{"formula": "hafnium tantalum nitride (HfTa2N)", "sg": "P4/nmm", "xc": "r²SCAN", "lowest optical phonon at the zone centre (negative if imaginary) [cm⁻¹]": 74.73}
{"formula": "B2O6SnV", "sg": "R-3", "case": "-2.4% uniaxial deformation along [0001], cell otherwise fixed", "xc": "PBEsol", "net moment [μB per atom]": 0.10}
{"formula": "barium lead titanium oxide (BaPbTi2O6)", "sg": "Amm2", "case": "at a pressure of 5 GPa", "xc": "PET-MAD-S 1.6 (machine-learned potential)", "volume [Å³ per atom]": 12.3}
{"formula": "Nb-Cu compound NbCu3", "sg": "Fm-3m", "xc": "TM", "volume [Å³ per atom]": 13.0}
{"formula": "zirconium vanadium nitride (Zr3VN)", "sg": "C2/m", "xc": "PBEsol+DMFT", "largest lasting moment of a d shell in the paramagnet [μB]": 0.314, "largest instantaneous moment of a d shell [μB]": 1.878, "mass enhancement of the quasiparticles": 1.149}
{"formula": "Hf5Zn3", "sg": "P4/mmm", "case": "-2% biaxial strain in the (001) plane", "xc": "r²SCAN", "lattice constant a [Å]": 3.164, "lattice constant c [Å]": 14.99, "density [g/cm³]": 12.05, "mean distance to the nearest neighbour [Å]": 2.872, "shortest distance from Zn to its first shell of neighbours [Å]": 2.846, "longest distance from Zn to its first shell of neighbours [Å]": 3.164}
{"formula": "Ba-Li-Bi compound BaLiBi", "sg": "P6_3/mmc", "case": "shear strain of +1.8% between the [0001] and [1-100] directions", "xc": "r²SCAN", "hole mass (harmonic mean over directions) [m_e]": 0.205, "energy relative to the unstrained cell [meV/atom]": 0.832, "shear stress [GPa]": 0.440}
{"formula": "tungsten rhenium selenide (WReSe4)", "case": "isolated sheet", "xc": "r²SCAN", "work function [eV]": 4.39}
{"formula": "manganese arsenide", "sg": "P6_3/mmc", "experimental value": "ordered moment 3.5 μB (NiAs type, powder, for Mn, 130 K, magnetic form factor extrapolated to zero scattering vector, neutron diffraction)", "xc": "LDA (VWN)", "density of states within about 0.2 eV of the Fermi level [states/eV per atom]": 0.835, "mean Fermi velocity [10⁵ m/s]": 3.168, "spin polarisation near the Fermi level [%]": -20.11, "largest spin moment on one atom [μB]": 2.299}
{"formula": "zirconium cobalt phosphide (ZrCo6P4)", "sg": "P-6m2", "xc": "PBEsol", "energy of formation [eV per atom]": -0.89}
{"formula": "Pd-Ag-Zn-Al compound PdAgZnAl", "sg": "F-43m", "xc": "HSE06", "bulk modulus [GPa]": 127}
{"formula": "C3H20N4S10", "sg": "Fmm2", "xc": "B1WC", "calculated band gap [eV]": 2.54}
{"formula": "Ru-Ir-Ni-Al compound RuIrNi3Al5", "sg": "P4mm", "case": "+1% biaxial strain parallel to (001)", "xc": "PET-OMAD-S (machine-learned potential)", "volume [Å³ per atom]": 12.5}
{"formula": "TiNBr", "sg": "R-3m", "case": "+1.5% biaxial strain in the (0001) plane", "xc": "HSE12", "calculated smallest direct gap [eV]": 2.737}
{"formula": "Sr-Au-Cd compound Sr4AuCd3", "sg": "Pmm2", "xc": "r2SCAN+rVV10", "volume [Å³ per atom]": 33.2}
{"formula": "Mg-Rh-Pd-Ag compound Mg4RhPd2Ag", "sg": "R-3m", "xc": "HSE06", "calculated band gap [eV]": 0.00}
{"formula": "AuAg", "sg": "I41/amd", "case": "started as I41/amd", "xc": "PET-OMat-S (machine-learned potential)", "elastic constant C44 [GPa]": 33.82, "Poisson's ratio (Hill average)": 0.401, "longitudinal speed of sound in a polycrystal [km/s]": 3.172, "transverse speed of sound in a polycrystal [km/s]": 1.288, "elastic Debye temperature [K]": 166.1}
{"formula": "Lu2SSe2", "sg": "Immm", "xc": "r²SCAN", "longest distance from Lu to its first shell of neighbours [Å]": 2.795}
{"formula": "Ti-Ta compound TiTa", "sg": "Pmmn", "case": "with the lattice vectors of TiMo", "xc": "PBEsol", "elastic Debye temperature [K]": 245.9}
{"formula": "NbV2W9", "sg": "Immm", "case": "+1.8% shear strain between [010] and [001]", "xc": "PET-OMat-S (machine-learned potential)", "energy relative to the unstrained cell [meV/atom]": 1.474, "shear stress [GPa]": 1.688}
{"formula": "barium zinc silicide (BaZnSi)", "sg": "P6_3/mmc", "case": "+2.4% equibiaxial strain in (10-10), other strain components zero", "xc": "PBEsol", "density of states within about 0.2 eV of the Fermi level [states/eV per atom]": 0.353, "energy relative to the unstrained cell [meV/atom]": 10.10, "mean in-plane stress, positive in tension [GPa]": 2.516}
{"formula": "francium cesium sodium antimonide (FrCsNaSb)", "sg": "P-3m1", "xc": "r²SCAN", "volume [Å³ per atom]": 47.5}
{"formula": "AgBr3ClGa", "sg": "P1", "xc": "PET-OMAD-S (machine-learned potential)", "bulk modulus [GPa]": 6}
{"formula": "Bi2CsNaO12Ti4", "sg": "Amm2", "case": "-1% biaxial strain parallel to (001)", "xc": "HSE06", "longest distance from Na to its first shell of neighbours [Å]": 2.618, "strain normal to the (001) plane [%]": 1.185}
{"formula": "W-Nb compound WNb6", "sg": "C2/m", "xc": "r²SCAN", "volume [Å³ per atom]": 17.6}
{"formula": "indium gallium selenide (InGaSe2)", "sg": "P3m1", "xc": "HSE06+D3", "volume [Å³ per atom]": 27.4}
{"formula": "HfSbTe4", "sg": "P2/m", "xc": "r2SCAN+D3(BJ)", "density of states within about 0.4 eV of the Fermi level [states/eV per atom]": 0.422, "energy relative to the C2/m order with 67% unlike pairs [meV/atom]": 2.421}
{"formula": "Ta-W-Al compound Ta3WAl12", "sg": "Immm", "case": "+3% biaxial strain parallel to (001)", "xc": "optB88-vdW", "density of states within about 0.4 eV of the Fermi level [states/eV per atom]": 0.309}
{"formula": "strontium silicide (Sr2Si3)", "sg": "Cmcm", "case": "+2.4% equibiaxial strain in (001), other strain components zero", "xc": "PBEsol", "density of states within about 0.2 eV of the Fermi level [states/eV per atom]": 0.497, "energy relative to the unstrained cell [meV/atom]": 9.326, "mean in-plane stress, positive in tension [GPa]": 2.610}
{"formula": "AlGaS2Te", "sg": "Pmm2", "case": "+3% shear strain between [100] and [001]", "xc": "TM", "calculated smallest direct gap [eV]": 2.565}
{"formula": "bismuth selenide (Bi2Se)", "sg": "P-3m1", "case": "shear strain of +2.25% between the [11-20] and [1-100] directions", "xc": "r2SCAN+D3(BJ)", "remark": "doubtful: the k-mesh, or the interpolation on it, may be too coarse", "mean distance to the nearest neighbour [Å]": 2.963, "shortest distance from Se to its first shell of neighbours [Å]": 2.887, "longest distance from Se to its first shell of neighbours [Å]": 3.099}
{"formula": "Co-Ir compound Co13Ir3", "sg": "P4/mmm", "xc": "PBEsol", "remark": "doubtful: it relaxed to a cell whose proportions differ from the given one's by over 8%", "net moment [μB per atom]": 1.51}